| Formula | Space group | Case | Method | Result | expt. |
|---|---|---|---|---|---|
| Ti2SiTe2 | R-3m | - | DFT (PBE) | volumetric mass density 5.47 g/cm³; energy above the lowest-energy combination of other phases 125 meV per atom; cohesive energy Ec 4.60 eV atom⁻¹; N(EF) 0.44 per eV per atom | - |
| Gd3CoRh2Sn3 | P-62m | - | DFT (r2SCAN) | volume 20.8 Å³ per atom | - |
| Be2SiO4 | Imma | - | DFT (r2SCAN) | heat of formation -2.80 eV atom⁻¹ | Be2SiO4 (R-3): formation enthalpy = -2159 kJ/mol (298 K) |
| TiMoB | Cmcm | - | DFT (r2SCAN) | total magnetic moment per atom 0.00 Bohr magnetons per atom | - |
| Mo5PtB2 | I4/mcm | - | DFT (PBE) | total magnetic moment per atom 0.00 Bohr magnetons per atom | - |
| NiMnO2 | R-3m | double counting: following, kelvin: 600 | PBEsol+DMFT at 600 K, paramagnetic | DMFT band gap in the paramagnetic phase 3.5 eV; DMFT long-time local moment along one axis in the paramagnetic state, maximum over sites 4.8 Bohr magnetons; maximum instantaneous local moment along a single axis (DMFT) 4.84 Bohr magnetons | - |
| GdPt3Si | P4mm | - | DFT (r2SCAN) | heat of formation -1.14 eV atom⁻¹ | - |
| MgCu2-type ScAl2 | - | - | DFT (r2SCAN) | volume 18.0 Å³ per atom | - |